## NaLiV₂Se₃S (space group C2/m)
GGA-PBEsol results
remark: doubtful: the gap is so narrow that the bands may be inverted
hole mass (harmonic mean over directions): 1.188 m_e

## BaSrAl₄O₈ (space group P3̄1m)
GGA-PBEsol results
hole mass (harmonic mean over directions): 2.166 m_e
shear modulus (Hill average): 50.13 GPa
Young's modulus (Hill average): 129.5 GPa
elastic constant C11: 190.4 GPa
elastic constant C12: 93.03 GPa

## Sr₂HfTiO₆ (space group I4/m)
r²SCAN results
remark: doubtful
hole mass (harmonic mean over directions): 1.753 m_e

## K₂AgRhCl₆ (space group Fm3̄m)
OFR2 results
hole mass (harmonic mean over directions): 2.401 m_e

## MgK₂SiTeSe₃ (space group Cm), on the lattice of MgTl2SiTeSe3
PBEsol+SOC results
remark: doubtful
hole mass (harmonic mean over directions): 0.608 m_e

## CsRbPtH₄ (space group I4̄m2)
r²SCAN results
remark: doubtful
hole mass (harmonic mean over directions): 7.053 m_e

## Rb₂SBr₄ (space group I4/mmm)
LDA results
remark: doubtful
hole mass (harmonic mean over directions): 6.718 m_e

## BeCuGaSe3 (space group Cc), -0.5% biaxial strain in the (001) plane
r²SCAN results
remark: doubtful
hole mass (harmonic mean over directions): 0.440 m_e

## CaNaAuGeS₄ (space group C2), -4.5% biaxial strain in the (010) plane
GGA-PBEsol results
hole mass (harmonic mean over directions): 0.777 m_e
mean in-plane stress, positive in tension: -3.835 GPa

## CsAlS₂ (space group C2/c), -2.25% uniaxial strain along [010]
GGA-PBEsol results
remark: doubtful
hole mass (harmonic mean over directions): 1.911 m_e

## RbBaHgBi (space group F-43m)
r²SCAN results
hole mass (harmonic mean over directions): 0.406 m_e

## orthorhombic perovskite BaTiO₃, +4.5% shear strain between [010] and [100]
GGA-PBEsol results
remark: doubtful
hole mass (harmonic mean over directions): 1.204 m_e

## C₄Se₆ (space group P2₁/c), at 1 GPa
rVV10 results
remark: doubtful
hole mass (harmonic mean over directions): 1.826 m_e

## Sr3V2O8 (space group R-3m), +3% biaxial strain in the (0001) plane, other dimensions held
r²SCAN results
remark: doubtful
hole mass (harmonic mean over directions): 2.303 m_e

## C₁₈H₁₆S₂ (space group P2₁/c), at 1.5 GPa
PBEsol+D3 results
remark: doubtful
hole mass (harmonic mean over directions): 3.164 m_e

## Cd₂Hg₂STe₃ (space group P3m1)
HSE results
remark: doubtful: the gap is so narrow that the bands may be inverted
hole mass (harmonic mean over directions): 0.101 m_e

## InGa₆P₇ (space group R3)
GGA-PBEsol results
hole mass (harmonic mean over directions): 0.198 m_e

## C₂H₄P₄ (space group Cc), at 3 GPa
vdW-DF3-opt1 results
hole mass (harmonic mean over directions): 1.263 m_e

## C₆HI₂N₃O₆ (space group C2)
r²SCAN+D3(BJ) results
remark: doubtful
hole mass (harmonic mean over directions): 3.866 m_e

## CH₇Ga₃O (space group P1̄)
HSE06+D3(BJ) results
remark: doubtful
hole mass (harmonic mean over directions): 0.851 m_e

## MgCd₆ZnS₈ (space group P4̄2m), at 4 GPa
GGA-PBEsol results
hole mass (harmonic mean over directions): 0.367 m_e

## C₈H₆N₂O₂S₄ (space group P1̄), at 3 GPa
r²SCAN+D3(BJ) results
hole mass (harmonic mean over directions): 0.511 m_e

## C6Cl4S4 (space group P21/c), -1.2% uniaxial strain along [001]
rVV10 results
remark: doubtful
hole mass (harmonic mean over directions): 3.094 m_e

## InSe (space group C2/m)
optPBE-vdW results
hole mass (harmonic mean over directions): 0.297 m_e
experimental value: InSe (γ, R3m): hole mass = 0.17 m_e (along c, photoluminescence)

## MgCd₂Zn₂O₅ (space group I4̄m2)
r²SCAN results
hole mass (harmonic mean over directions): 0.544 m_e
median energy of the optical transitions: 6.330 eV

## C₅H₈N₄O₄ (space group Cc)
rVV10 results
hole mass (harmonic mean over directions): 3.258 m_e

## scheelite-type YVO₄, +2.4% biaxial strain in the (100) plane
GGA-PBEsol results
hole mass (harmonic mean over directions): 2.062 m_e
energy relative to the unstrained cell: 8.205 meV/atom
mean in-plane stress, positive in tension: 4.776 GPa

## Na₂Li₂CaBi₂ (space group R3̄m)
r²SCAN+SOC results
hole mass (harmonic mean over directions): 0.100 m_e

## LiLuNiSi (space group F4̄3m)
SCAN results
hole mass (harmonic mean over directions): 0.325 m_e

## Ba3Ga2O6 (space group I4/mmm)
GGA-PBEsol results
hole mass (harmonic mean over directions): 1.151 m_e

## BaCaMg₄As₄ (space group Cmme)
GGA-PBEsol results
remark: doubtful: the gap is so narrow that the bands may be inverted
hole mass (harmonic mean over directions): 0.396 m_e

## GaAl₆BN₈ (space group P3m1)
GGA-PBEsol results
hole mass (harmonic mean over directions): 0.736 m_e
shear modulus (Hill average): 91.51 GPa
Young's modulus (Hill average): 239.4 GPa
elastic constant C11: 322.3 GPa
elastic constant C12: 188.2 GPa